First-principles data

crystal, symmetry, case, functional, remark, result
WSi2 (tungsten disilicide), "I4/mmm, No. 139", "Ni_Si, rich limits from the elemental reference phases or the onset of spontaneous vacancy formation, neglecting secondary compound phases", optB86b-vdW on r2SCAN geometries, not checked against measurements; may not be converged with the cell's size, heat of solution of bulk nickel at the W-rich limit 0.55 eV; heat of solution of bulk nickel at the Si-rich limit 1.01 eV
"initially bare diamond(100), with symmetric dimers (2×1), after adsorbing 11.9 H per nm²", -, "reaction H(g) → H(surface), 1.01 nm² cell", rev-vdW-DF2//r2SCAN+rVV10, r2SCAN+rVV10 missed its lab check on metals; r2SCAN+rVV10's magnetism here may be an artefact, average ΔE of reaction over the coverage range from zero to the present coverage -4.33 eV
gas-phase dissociation SnCl2(NEt2)⁺ (in loosely held pieces) → SnCl2 + NEt2⁺ (rearranged), -, -, ωB97M-V//ωB97X-D3(BJ), not checked against measurements, 0 K dissociation energy 0.14 eV
adsorbed Ru monomer at a type-B step (triangular microfacet) on Pt(111), -, -, transition-state theory on r2SCAN+rVV10 with PBEsol's prefactor, this method missed its lab check on barriers; the slab's magnetism may be an artefact, step-edge diffusion hop rate per path along the lower side of the step at 25 °C 5.5 s⁻¹; step-edge diffusion hop rate per path along the lower side of the step at 100 °C 1200 s⁻¹; step-edge diffusion hop rate per path along the lower side of the step at 250 °C 530000 s⁻¹; step-edge diffusion hop rate per path along the lower side of the step at 400 °C 1.6e+07 s⁻¹